formula; symmetry; method; remark; γ_surf [J/m^2]
orthorhombic YGd2H3O3 (101) surface; Imm2, no. 44; DFT-r2SCAN; may be polar; 1.13
hexagonal Ta3Sc2DyN6 (0001) surface; P63/mcm, no. 193; DFT-r2SCAN; -; 2.70